DFT results

Formula & Space group & System & observed & Theory & Result \\
\hline
Sb$_{6}$O$_{13}$ & Cm & - & Sb6O13 (Fd-3m): formation enthalpy -2806.8 kJ/mol, or -1.5311 eV/atom (298 K) & r2SCAN+rVV10 & formation energy from the elements -1.49 eV/atom \\
double perovskite Ba$_{2}$CuOsO$_{6}$ & - & (1 0 1) face & - & r2SCAN & E$_{vac}$ − E$_{F}$ 3.47 eV \\